First-principles data

When AlGa3N4 (Pc) is calculated with GGA-PBE, the mean Al-site bond distance (CN = 4) is 1.911 angstrom.

When Al4P2AsSb (Pm) is calculated with GGA-PBE, the mean Al-site bond distance (CN = 4) is 2.489 angstrom.

We ran GGA-PBEsol on In3AlP2As2 (Pm) and found that its mean Al-site bond distance (CN = 4) is 2.454 angstrom.

When AlGa5N6 (Cm) is calculated with GGA-PBEsol, the mean Al-site bond distance (CN = 4) is 1.903 angstrom.

When Al2PAs (Pm) is calculated with GGA-PBEsol, the mean Al-site bond distance (CN = 4) is 2.413 angstrom.

When Al6N5P (Cm) is calculated with GGA-PBE, the mean Al-site bond distance (CN = 4) is 1.991 angstrom.

We ran GGA-PBE on Al4PAsSb2 (Pm) and found that its mean Al-site bond distance (CN = 4) is 2.567 angstrom.

When Al8As5Sb3 (Cm) is calculated with GGA-PBE, the mean Al-site bond distance (CN = 4) is 2.565 angstrom.

When InAlAsSb (Pm) is calculated with r²SCAN, the mean Al-site bond distance (CN = 4) is 2.590 angstrom.

We ran GGA-PBE on InAl3P2Sb2 (Pm) and found that its mean Al-site bond distance (CN = 4) is 2.545 angstrom.

We ran GGA-PBEsol on AlScO3 (C2/m) and found that its mean Al-site bond distance (CN = 4) is 1.787 angstrom.

We ran DFT-LDA on In7AlP6As2 (Pm) and found that its mean Al-site bond distance (CN = 4) is 2.419 angstrom.

When In5AlN6 (Cm) is calculated with GGA-PBE, the mean Al-site bond distance (CN = 4) is 1.972 angstrom.

When Al2Te3 (dialuminum tritelluride) (Cc) is calculated with DFT-LDA, the mean Al-site bond distance (CN = 4) is 2.622 angstrom.

We ran GGA-PBEsol on Al4PAs3 (Pm) and found that its mean Al-site bond distance (CN = 4) is 2.437 angstrom.

When Al2GaN3 (Cm) is calculated with GGA-PBEsol, the mean Al-site bond distance (CN = 4) is 1.898 angstrom.

When Al3As2Sb (Cm) is calculated with r²SCAN, the mean Al-site bond distance (CN = 4) is 2.533 angstrom.

We ran GGA-PBEsol on AlGa2N3 (Cm) and found that its mean Al-site bond distance (CN = 4) is 1.903 angstrom.

When Al5PAs2Sb2 (Cm) is calculated with GGA-PBE, the mean Al-site bond distance (CN = 4) is 2.551 angstrom.

We ran PBE+D3(BJ) on Al2SeS (Cm) and found that its mean Al-site bond distance (CN = 4) is 2.430 angstrom.

We ran GGA-PBE on AuAlO3 (C2/c) and found that its mean Al-site bond distance (CN = 4) is 1.897 angstrom.

We ran r²SCAN+D3(BJ) on Al8Se5S3 (Cm) and found that its mean Al-site bond distance (CN = 4) is 2.436 angstrom.